SeTe2Zn3(11-20) (P3m1) (thickness t = 8.5 Å) was studied in HSE06@PBE, where its E_vac − E_CBM equals 3.3 eV.